{"formula": "dissociation of SiI3N(C(CH3)(NCH3))(CH3)* into Me-amd* and SiI3* on the Ni-terminated δ-Ni2Si(100) surface (axes b < a < c)", "case": "Me-amd: N,N'-dimethylacetamidinate", "xc": "optB88-vdW//rev-vdW-DF2", "remark": "the same calculation in rev-vdW-DF2 missed its lab check; the path may rise further; only an estimate, as no saddle converged; further bonds break past the saddle", "energy of the transition state relative to the gas-phase reactant [eV]": -2.00}
{"formula": "O-site F dopant in low-density a-InGaZnO4 (5.24 g/cc)", "case": "O site originally coordinated by two Zn at 1.99 and 2.00 Å and two In at 2.05 and 2.16 Å", "xc": "HSE06 (relaxed in HSE06)", "remark": "a learned potential made the glass; not checked against measurements; one site in one model", "reaction energy of filling the O vacancy (negative if favourable) (from ½F2, charge 0 when empty and +1 when filled, Fermi level at the conduction band minimum) [eV]": -3.64, "reaction energy of filling the O vacancy (negative if favourable) (from ½F2, charge +2 when empty and +1 when filled, Fermi level at the conduction band minimum) [eV]": -4.18}
{"formula": "Ge in place of one Ru atom 3.0 Å below the Ru(10-10) surface", "xc": "RPBE on rescaled rev-vdW-DF2 geometries", "remark": "the same calculation in rev-vdW-DF2 missed its lab check on pure metals", "substitution energy (Ge taken from solid Ge, Ru returned to solid Ru) [eV]": 0.46, "segregation energy (from the like site 4.6 Å deep, negative if this site is favored) [eV]": 0.16}
{"formula": "elementary step HI* + O* → OH* + I* on tetragonal MoSi2(112) with Si termination", "xc": "r²SCAN+rVV10//rev-vdW-DF2", "remark": "the same calculation in rev-vdW-DF2 missed its lab check; the surface itself rearranges; the top lies below the separated reactants or products", "activation barrier from the separately adsorbed reactants [eV]": -0.07}
{"formula": "silver (100) surface, bare before adsorption, with 6.0 × 10¹⁴ Cl atoms/cm² adsorbed", "case": "reaction HCl(g) → Cl(surface) + 1/2 H2(g), 1.33 nm² supercell", "xc": "rev-vdW-DF2//r²SCAN+rVV10", "remark": "r2SCAN+rVV10 missed its lab check", "mean reaction energy (from zero up to this coverage) [eV]": -0.90}
{"formula": "initially bare amorphous HfO2 slab with 5.0 O/nm² removed and 2 F added in place of each", "case": "removal of one surface atom as HfF4(g), 1.20 nm² supercell", "xc": "r²SCAN+rVV10", "remark": "not checked against measurements; a rebuilt layer, which a real surface needn't reach; an upper bound; one patch of a glass that a learned potential made", "removal energy (at the easiest site found, with any ligands taken from the surface) [eV]": 3.65}
{"formula": "the reaction Ti(CH3)Cl3* → TiCl3* + CH3* on Al-terminated γ-TiAl(110)", "xc": "harmonic transition-state theory on optB88-vdW//rev-vdW-DF2", "remark": "the same calculation in rev-vdW-DF2 missed its lab check on barriers", "log10 of the forward rate constant in s⁻¹ (200 °C)": 6.5, "log10 of the forward rate constant in s⁻¹ (300 °C)": 7.8, "log10 of the forward rate constant in s⁻¹ (400 °C)": 8.7, "log10 of the backward rate constant in s⁻¹ (300 °C, per site at unit coverages)": 9.3, "log10 of the reaction probability per collision from the gas (300 °C)": 0.0}
{"formula": "uncovered (111) face of iridium", "case": "Mo atom (bonded to 5 Cl, and to 3 Ir of the surface) of intact adsorbed MoCl5, surface coverage 0.98 nm⁻²", "xc": "r²SCAN on r²SCAN+rVV10 geometries", "remark": "may be in another magnetic state", "Bader charge of Mo (ground state) [e]": 1.62, "Bader charge of Mo (with the core hole, counting its charge) [e]": 1.17, "adsorbate's gain of Bader electrons with the core hole (which overstates the charge transfer)": 1.25}
{"formula": "SnO2 (tetragonal, P42/mnm) with 4.17% Si occupancy of the Sn site (1.1×10²¹ cm⁻³)", "case": "periodically doped with neutral impurities, r2SCAN cell parameters from before doping, excluding SOC", "xc": "HSE06 on r²SCAN geometries", "remark": "not checked against measurements", "shift of the valence band edge on doping (aligned at the host's cores) [eV]": 0.159, "spectral weight kept by the valence band edge [%]": 84, "share of the valence band edge on Si [%]": 0.0, "shift of the conduction band edge on doping (aligned at the host's cores) [eV]": -0.044, "spectral weight kept by the conduction band edge [%]": 99, "share of the conduction band edge on Si [%]": 1.3}
{"formula": "glassy Ga2O3", "case": "Ga atom (neighbours O at 1.82, 1.83, 1.85 and 1.85 Å; nearest metal Ga at 2.96 Å; 2.15 Å from the defect) at an O vacancy holding one H (charge 0; as H on metal; the missing O was bonded to 3 Ga; nearest metals Ga at 2.2 Å, Ga at 2.4 Å, Ga at 2.6 Å, Ga at 3.1 Å and Ga at 3.3 Å)", "xc": "HSE06 on r²SCAN geometries", "remark": "not checked against measurements; a learned potential made the glass; this method's Ga and In couplings were 30 to 70% too small in two measured radicals; the isotropic part lacks core polarization; this form is never the stable one in HSE06", "isotropic ⁶⁹Ga hyperfine coupling [MHz]": -13.6, "principal ⁶⁹Ga hyperfine value (smallest in size) [MHz]": -13.3, "principal ⁶⁹Ga hyperfine value (middle in size) [MHz]": -13.6, "principal ⁶⁹Ga hyperfine value (largest in size) [MHz]": -13.8}
{"formula": "N-for-Mo substitution in a freestanding monolayer of MoSi2N4", "xc": "r²SCAN+rVV10", "remark": "such values missed their lab check", "transition level above valence band (+1/0) [eV]": 0.05, "transition level below conduction band (+1/0) [eV]": 1.85, "transition level relative to the vacuum level (+1/0) [eV]": -5.42, "transition level above valence band (0/-1) [eV]": 1.06, "transition level below conduction band (0/-1) [eV]": 0.84, "transition level relative to the vacuum level (0/-1) [eV]": -4.41}
{"formula": "Cu", "sg": "Fm-3m, #225", "case": "interstitial iodine diffusion, at rest I takes a site of Cu and pushes that atom out, under 1 bar of I2, as if the solution stayed dilute and no compound formed", "xc": "r²SCAN+rVV10 + harmonic transition-state theory on rescaled r²SCAN geometries and vibrations", "remark": "not checked against measurements; the small cell strains the interstitial, raising its energy; the small cell strains the saddle, raising its energy", "log10 of the permeability in atoms/(m s) (100 °C)": -82.0, "log10 of the permeability in atoms/(m s) (400 °C)": -37.4, "log10 of the permeability in atoms/(m s) (800 °C)": -16.7}